Simulation summary

When a neutral N vacancy in La2NTe [Cccm, no. 66] (32-atom simulation cell, with respect to the elemental phases) is calculated with PBEsol, the ΔE_f is 3.29 eV.
When a neutral C vacancy (site 6 of 8) in TaSiC2 [R3m, no. 160] (48-atom simulation cell, with respect to the elemental phases) is calculated with PBEsol, the ΔE_f is 0.43 eV.
We ran HSE06+D3 on a 2D form of ZrHf2S4Te2 [C2/m, no. 12] (2-layer slab) and found that its average nearest-neighbor distance is 2.604 angstrom, its height difference Δz between the highest and lowest atoms is 10.15 angstrom and its average layer spacing d_avg is 6.511 angstrom.
We ran PBEsol+DMFT on InCuCo [Cmcm, no. 63] and found that its maximum PM-phase persistent d-shell moment is 0.825 μ_B and its largest instantaneous d-shell magnetic moment is 1.574 μ_B.
We ran r2SCAN+D3(BJ)-ATM on a neutral Au vacancy in AuPt [P4/nmm, no. 129] (gold-rich, 36 atoms/cell) and found that its ΔE_f is 0.80 eV.
When an ordered Hg0.4Zn0.6S0.8Se0.2(100) slab [I-4m2, no. 119] (5.9 Å thick layer) is calculated with HISS+SOC, the conduction band minimum below the vacuum level is 3.81 eV.
We ran PBEsol on Au substituting for Cu in Cu4AgGd [F-43m, no. 216] (site fraction 1/16) and found that its mean density of states in a window of roughly ±0.4 eV centred on E_F is 0.499 states/eV per atom, its spin polarization near the Fermi level is -11.10 %, its total spin moment per cell is 28.79 μ_B and its highest spin moment of any atom is 7.010 μ_B.
We ran PBEsol+DMFT on Fe substituting for vanadium in V2CsS2O [P4/mmm, no. 123] (site fraction 1/8) and found that its maximum PM-phase persistent d-shell moment is 3.388 μ_B and its largest instantaneous d-shell magnetic moment is 3.470 μ_B.
We ran r2SCAN on the (110) surface of Cd2SSe [I-42d] (6.3 Å film) and found that its conduction band minimum below the vacuum level is 3.97 eV.
We ran revTPSS on an ordered In0.2Al0.8Sb(100) slab [I-4m2, no. 119] (8.8 Å thick layer) and found that its IP is 4.81 eV.
We ran r2SCAN on an AlW(111) slab [Fd-3m, no. 227] (10.8 Å thick layer) and found that its electron work function is 4.67 eV.
When Ca5Ga [P4/mmm] is calculated with r2SCAN, the calculated energy gap is 0.00 eV.